DFT-PBEsol run on Rb2BaZnF6 in P4/mmm finished: density = 3.965 g/cm³, mean distance to the nearest neighbour = 2.353 Å, lattice constant a = 4.791 Å, lattice constant c = 8.896 Å, mean distance from the Ba site to its 6 nearest neighbours = 2.463 Å
MACE-MPA-0 (machine-learned potential) run on Ag2CuBi in P3m1 finished: elastic constant C44 = 7.53 GPa, Poisson's ratio (Hill average) = 0.442, longitudinal speed of sound in a polycrystal = 2.697 km/s, transverse speed of sound in a polycrystal = 0.872 km/s, elastic Debye temperature = 107.4 K
DFT-PBE run on Hf3Co3GeSi2 in P-62m (remark: doubtful) finished: magnetic moment = 0.08 μB per atom
PET-MAD-S 1.6 (machine-learned potential) run on Si2Bi2O in I4/mmm finished: volume = 30.5 Å³ per atom
DFT (LDA) run on Co4AgCu3 in I4/mmm, +2.4% uniaxial strain along [001] finished: density of states within about 0.2 eV of the Fermi level = 1.032 states/eV per atom, spin polarisation near the Fermi level = -72.12 %, largest spin moment on one atom = 1.765 μB
DFT-r2SCAN run on NaGe5 in P-421m, +1% uniaxial strain along [110] finished: volume = 20.8 Å³ per atom
PBE+D3(BJ) run on InGa3SeS3 in P3m1, +1.6% (0001) biaxial strain, out-of-plane dimension fixed finished: lowest optical phonon at the zone centre (negative if imaginary) = 16.47 cm⁻¹
PBE+U run on SrPbCrNbO6 in F-43m finished: magnetic moment = 0.30 μB per atom
SevenNet-0 (machine-learned potential) run on AgHgO in P4/mmm (remark: without LO-TO splitting) finished: highest zone-center phonon = 414 cm⁻¹
DFT-PBEsol run on In6P5As in Pm, under biaxial strain of +2% in the (001) plane finished: longest distance from In to its first shell of neighbours = 2.640 Å, strain normal to the (001) plane = -1.184 %
rigid-ion Morse (force field) run on BaSrTi2O6 in Amm2, +3% uniaxial strain along [010] (remark: doubtful) finished: energy relative to the unstrained cell = 4.509 meV/atom, uniaxial stress, positive in tension = 3.782 GPa
WC run on TiSi2O6 in C2, under biaxial strain of -3% in the (001) plane (remark: doubtful) finished: electron effective mass = 6.75 electron masses